Simulation summary

| Crystal | System | Functional | Remark | Initial-state component of the Si 2p CLS vs. the same atom in the defect-free cell [eV] | Contribution of final-state screening to the silicon 2p XPS shift compared with the same atom without the defect [eV] |
|---|---|---|---|---|---|
| SiO₂ film on (112̄0)-oriented 4H-SiC | Si atom (bonded to 2 O at 1.63 to 1.77 Å and 2 C at 1.86 to 1.88 Å; 3.2 Å from the defect's centre; 0.7 Å into the 4H-SiC from the interface) at a Si vacancy (charge +1; spin moment 1 μB; 0.7 Å into the 4H-SiC from the interface) in a stack | PBEsol ΔSCF on HSE06 geometries | atoms' shifts narrowly missed their lab check; one small model of the interface; includes a wider rearrangement of the stack; atoms move off their sites; the frozen core made Si's shifts 12% too large in test molecules | 1.41 | 0.10 |